Computed values

CdZn5O6 in P3m1, (0001)-plane biaxial strain: +1%, cell clamped out of plane by PBE (remark: doubtful: the gap is so narrow that the bands may be inverted) → effective mass of electrons 0.08 m_0
matlockite-type bismuth oxychloride by PBEsol → effective mass of electrons 0.35 m_0
LiAg3O2 in Ibam, under biaxial strain of -1% in the (001) plane by PBE → effective mass of electrons 1.23 m_0
yttrium niobate in P2_1 by PBEsol → effective mass of electrons 1.88 m_0